{"compound": "neutral Pd atom interacting with a neutral Ir atom in vacuum", "system": "pair energy minus the sum of the isolated-atom energies, lowest state found", "method": "scalar-relativistic LDA", "remark": "not checked against measurements", "interaction energy (0.9 Å apart) [eV]": 414.2, "interaction energy (1 Å apart) [eV]": 249.5}
{"compound": "neutral N atom interacting with a neutral Bi atom in vacuum", "system": "pair energy minus the sum of the isolated-atom energies, lowest state found", "method": "scalar-relativistic LDA", "remark": "not checked against measurements; lacks spin-orbit coupling, which matters here", "interaction energy (0.8 Å apart) [eV]": 189.5, "interaction energy (0.9 Å apart) [eV]": 118.2, "interaction energy (1 Å apart) [eV]": 74.29, "interaction energy (1.1 Å apart) [eV]": 45.31, "interaction energy (1.2 Å apart) [eV]": 26.11, "interaction energy (1.3 Å apart) [eV]": 13.64}
{"compound": "an isolated pair of neutral Li and Ag atoms", "system": "lowest electronic state found, relative to the separate atoms", "method": "scalar-relativistic ωB97M-V", "remark": "not checked against measurements", "interaction energy (0.8 Å apart) [eV]": 69.09, "interaction energy (0.9 Å apart) [eV]": 43.33, "interaction energy (1 Å apart) [eV]": 27.15, "interaction energy (1.1 Å apart) [eV]": 17.05, "interaction energy (1.2 Å apart) [eV]": 10.72, "interaction energy (1.3 Å apart) [eV]": 6.655}
{"compound": "neutral Sr atom interacting with a neutral Ir atom in vacuum", "system": "pair energy minus the sum of the isolated-atom energies, lowest state found", "method": "scalar-relativistic ωB97M-V", "remark": "not checked against measurements", "interaction energy (0.8 Å apart) [eV]": 623.2, "interaction energy (0.9 Å apart) [eV]": 378.0, "interaction energy (1 Å apart) [eV]": 230.9}
{"compound": "an isolated pair of neutral As and Pd atoms", "system": "lowest electronic state found, relative to the separate atoms", "method": "scalar-relativistic ωB97M-V", "remark": "not checked against measurements", "interaction energy (0.3 Å apart) [eV]": 9388.5, "interaction energy (0.35 Å apart) [eV]": 6270.6, "interaction energy (0.4 Å apart) [eV]": 4395.8, "interaction energy (0.45 Å apart) [eV]": 3164.4, "interaction energy (0.5 Å apart) [eV]": 2250.4, "interaction energy (0.6 Å apart) [eV]": 1207.0}
{"compound": "neutral Hf atom interacting with a neutral W atom in vacuum", "system": "pair energy minus the sum of the isolated-atom energies, lowest state found", "method": "scalar-relativistic LDA", "remark": "not checked against measurements; lacks spin-orbit coupling, which matters here", "interaction energy (1.8 Å apart) [eV]": -1.616, "interaction energy (2 Å apart) [eV]": -4.601, "interaction energy (2.2 Å apart) [eV]": -5.003}
{"compound": "neutral Si atom interacting with a neutral Ba atom in vacuum", "system": "pair energy minus the sum of the isolated-atom energies, lowest state found", "method": "scalar-relativistic Hartree-Fock", "remark": "not checked against measurements", "interaction energy (2 Å apart) [eV]": 4.130, "interaction energy (2.2 Å apart) [eV]": 2.138, "interaction energy (2.4 Å apart) [eV]": 0.504}
{"compound": "neutral Mo atom interacting with a neutral Pt atom in vacuum", "system": "pair energy minus the sum of the isolated-atom energies, lowest state found", "method": "scalar-relativistic PBE0", "remark": "not checked against measurements; lacks spin-orbit coupling, which matters here", "interaction energy (1.8 Å apart) [eV]": 1.791, "interaction energy (2 Å apart) [eV]": -1.589, "interaction energy (2.2 Å apart) [eV]": -2.509}